When isolated Co atom on suspended pristine graphene is calculated with rev-vdW-DF2 on r2SCAN+rVV10 geometries (remark: not checked against measurements; assumes that the spin changes freely), the through-sheet diffusion barrier from where the atom lands is 6.99 eV.
When one Na atom on free-standing monolayer h-BN with a single B vacancy whose 3 rim atoms are replaced by O is calculated with HSE06+rVV10 on r2SCAN+rVV10 geometries (remark: not checked against measurements), the through-sheet diffusion barrier from where the atom lands is 3.44 eV.
When one In atom on free-standing monolayer 1T-ZrS2 with one S vacancy in the upper face is calculated with RPBE on r2SCAN+rVV10 geometries (remark: not checked against measurements; the saddle is unconfirmed), the permeation barrier through the sheet from the upper side, relative to the adsorption site where the atom lands is 3.41 eV and the through-sheet diffusion barrier from below, starting at the landing site is 3.57 eV.
We ran HSE06+rVV10 on r2SCAN+rVV10 geometries on one Na atom on free-standing graphene with a trivacancy (remark: not checked against measurements) and found that its through-sheet diffusion barrier from where the atom lands is 1.95 eV.